Compound, Symmetry, Case, Functional, Remark, Result
the reaction Rh(CH2CHCHCH2)* + O* → Rh(CH2CHCCH2)* + OH* on Rh(111), -, -, optB88-vdW//rev-vdW-DF2, the same calculation in rev-vdW-DF2 missed its lab check, activation energy relative to the separately adsorbed reactants 1.45 eV
amorphous In-Ga-Zn oxide (In:Ga:Zn = 1:1:2), -, "O atom (bonded to 1 In and 2 Ga; 2.61 Å from the defect) at an O vacancy (charge 0; the missing O was bonded to 2 Ga and 1 Zn; nearest metals Ga at 1.4 Å, Ga at 1.4 Å, Zn at 2.1 Å, In at 3.1 Å and Zn at 3.2 Å)", LAK on r2SCAN geometries, such values missed their lab check; a learned potential made the glass, ¹⁷O C_Q 5.68 MHz
O2 on the (111) face of fluorinated bixbyite Y2O3 with 3.1 bridging F/nm², -, "non-dissociative adsorption, θ = 0.52 nm⁻²", ωB97M-V//r2SCAN+rVV10, not checked against measurements, adsorption energy E_ads (negative = exothermic) -0.21 eV
isolated neutral F–Zn atom pair, -, "lowest-lying state found, measured from the free-atom dissociation limit", scalar-relativistic LDA, not checked against measurements, energy relative to the separated atoms at R = 0.45 Å 714.9 eV; energy relative to the separated atoms at R = 0.5 Å 514.5 eV; energy relative to the separated atoms at R = 0.6 Å 284.0 eV; energy relative to the separated atoms at R = 0.7 Å 167.0 eV; energy relative to the separated atoms at R = 0.8 Å 100.8 eV; energy relative to the separated atoms at R = 0.9 Å 59.25 eV
the gas-phase reaction Al(CH3)BrCl → AlBrCl + CH3, -, -, a collision-limit estimate on ωB97M-V//PBE0-D3(BJ) with Lindemann falloff, not checked against measurements, decadic logarithm of the maximum rate coefficient in s⁻¹ at 300 °C in 100 Pa of N2 -14.7
"bare Co(0001) surface versus a methylated amorphous SiO2 surface used to model SiOCH, with 2.8 Si-CH3 and 1.4 OH per nm²", -, "initial uptake of tricarbonyl(trimethylenemethane)ruthenium after the inhibitor bis(dimethylamino)dimethylsilane (100 Pa; a full layer wherever it stays), P_prec = 10 Pa", transition-state theory on rev-vdW-DF2//r2SCAN+rVV10 (no better than guessing on published processes), "this method missed its lab check on sticking probabilities; first steps on ideal surfaces, not a film's selectivity; one patch of a glass that a learned potential made; the limits are for a further step that takes 1 s or no time; the slab may have a lower form; this approach missed its lab check on selectivity; uptake on Co(0001) may be too high; uptake on SiOCH may be too high", "lower estimate of log10 of the relative uptake rate, Co(0001) vs. SiOCH, at T = 150 °C 21.5; upper limit of log10 of the uptake rate on Co(0001) over that on SiOCH at 150 °C 22.5"
gas-phase reaction Si3H8 → SiH3SiHSiH3 + H, -, -, r2SCAN+rVV10//PBE0-D3(BJ), not checked against measurements, molar enthalpy of reaction at 298 K 343.3 kJ/mol
gas-phase reaction cyclo[C(CH2CH3)(SiCl3)CHCHCHCH] → cyclo[C(CHCH3)CHCHCHCH] + SiHCl3, -, -, r2SCAN+rVV10//PBE0-D3(BJ), the same calculation in ωB97M-V missed its lab check on main-group barriers, activation enthalpy of an individual reaction step at 298 K 286.5 kJ/mol
"magnesium-doped Hf0.5Zr0.5O2 in the polar Pca2_1 phase, Mg on 3.12% of cation sites with compensating V_O on 1.56% of O sites", -, "(001) thin film under -3% biaxial strain, one quasirandom Zr16Hf15MgO63 supercell", DFT (PBEsol), not checked against measurements, "mean static relative permittivity at constant strain 22.5; through-thickness static dielectric constant at fixed strain 25.3; tr(ε_∞)/3 5.28; ε_11^S (static, a = long axis) 19.2; static dielectric constant along b at fixed strain 22.9; polar-axis (c) static dielectric constant, strain-clamped 25.3"
a-In–Ga–Zn–O with cation ratio In:Ga:Zn = 10:1:1, -, "In atom (neighbours O at 2.09, 2.15, 2.18, 2.25 and 2.57 Å; nearest metal In at 3.20 Å; 2.31 Å from the defect) at an O vacancy (charge +1; the missing O was bonded to 4 In; nearest metals In at 2.2 Å, In at 2.3 Å, In at 2.4 Å and In at 2.7 Å)", LAK on r2SCAN geometries, not checked against measurements; a learned potential made the glass; it may ionize in a larger cell; the isotropic part lacks core polarization; this form is never the stable one in HSE06, ¹¹⁵In Fermi contact hyperfine coupling 481 MHz; smallest-magnitude principal value of the ¹¹⁵In hyperfine tensor 468 MHz; ¹¹⁵In hyperfine coupling tensor principal component (intermediate in magnitude) 471 MHz; ¹¹⁵In hyperfine coupling tensor principal component (largest in magnitude) 504 MHz
"SiO2(101) (α-cristobalite, single SiOH: 4.9 nm⁻²)", -, "C atom (in C5H9N2, which has no bond to the surface; bonded to H, C and N; one of 2 alike) of reacted 1,3-dimethylimidazol-2-ylidene (turned into C5H9N2 (with H from the slab, with no bond to the surface)), coverage = 0.61/nm2", r2SCAN+rVV10, other products may be lower, d(C–H) 1.08 Å; C-C bond distance 1.36 Å; d(C–N) 1.37 Å; height above the topmost non-hydrogen atom of the adsorbate-free surface 1.7 Å
hexagonal Ru (ruthenium), "P6_3/mmc, No. 194", In substituting for Ru at the unstable stacking fault for 1/3[-12-10] slip on (10-10), RPBE on r2SCAN geometries, not checked against measurements, "E_seg at the site nearest the fault plane, negative for binding -0.716 eV"